First-principles data

Sb2OTe2 (space group C2/m), sheet, 2 layers
functional: PBE+D3
electron band mass: 1.54 mₑ

Zr12Co2AlInSb2 (space group P-6)
functional: DFT (PBEsol)
mean density of states in a window of roughly ±0.4 eV centred on EF: 0.954 states/eV per atom
energy relative to the composition-weighted average of Zr6CoAlSb and Zr6CoInSb in their P-62m forms: 1.155 meV atom⁻¹